DFT results

| compound | symmetry | method | compression modulus [GPa] |
|---|---|---|---|
| Ag2AlInO4 | C2/m | PET-OMAD-S (machine-learned potential) | 136 |
| tetragonal Sc<sub>2</sub>LaCu | No. 99 | PBEsol | 55 |